Simulation summary

HfO$_8$SiZr$_2$ (I$\bar{4}$) / DFT-PBE / ΔH$_f$ -3.27 eV atom⁻¹
CoFe$_2$Mn (Pmmm), ε_[100] = -2.25%, uniaxial / WC / density of electronic states g(E) within roughly 0.2 eV on either side of the Fermi level 0.935 states/eV per atom / mean Fermi speed 2.619 10⁵ m/s / spin polarization near the Fermi level 54.80 % / maximum local spin moment 2.514 μ_B
rock-salt CaS (Fm-3m), +6.75% shear strain between [110] and [001] / mBJ (remark: doubtful) / calculated E$_{gap}$ 0.22 eV [experimental value: unstrained CaS (Fm-3m): band gap 4.4 eV (indirect)]
Ge$_2$HfN$_4$ (Pm), +4.5% (010) biaxial strain, out-of-plane dimension fixed / HSE06@PBE / calculated E$_{gap}$ 2.16 eV
GeSbZr (P4/nmm), +4.5% shear deformation between [100] and [001] / DFT (r2SCAN) / calculated E$_{gap}$ 0.00 eV
4H-SeZn (P6$_3$mc) / HSE06@PBE / calculated minimum direct band gap 2.329 eV [experimental value: SeZn (F-43m): band gap 2.7 eV (bulk)]
ordered Mn$_3$Al$_{0.5}$Ga$_{0.5}$C (Fm$\bar{3}$m), under uniaxial strain of +1.6% in the [111] direction, other dimensions fixed / DFT-PBE / magnetic moment per atom 0.80 Bohr magnetons per atom
Mo2RhCoAl4 (R-3m), at 12 GPa / DFT-PBE / volume per atom 13.2 Å3/atom
Al$_2$O$_6$SnSr (R32) / DFT-PBE (remark: doubtful) / hole eff. mass (directional harmonic avg.) 2.288 mₑ
W3Ta3Co7 (R3m) / DFT-PBEsol / ΔH$_f$ -0.19 eV atom⁻¹
beta-ZrSi (Cmcm), -0.75% biaxial strain in the (010) plane / MACE-MPA-0 (machine-learned potential) / energy relative to the unstrained structure 2.438 meV per atom / average in-plane normal stress (+ tensile, − compressive) -3.002 GPa
AlGaO$_3$ (R3c) / PET-OMAD-S (machine-learned potential) / elastic stiffness coefficient c$_{44}$ 108.7 GPa
ordered Hg$_{0.5}$Zn$_{0.5}$Se$_{0.25}$Te$_{0.75}$ (R3m) / Stillinger-Weber (force field) / bulk modulus B$_0$ 49 GPa
TiWGe (P-62m), -1% biaxial strain in the (11-20) plane / revPBE / density of electronic states g(E) within roughly 0.2 eV on either side of the Fermi level 0.835 states/eV per atom
AsLiMn (P4/nmm), ε_[110] = -1%, uniaxial / DFT-PBEsol / magnetic moment per atom 0.51 Bohr magnetons per atom
AsGa$_2$N (R3m) / rSCAN / density of electronic states g(E) within roughly 0.2 eV on either side of the Fermi level 0.122 states/eV per atom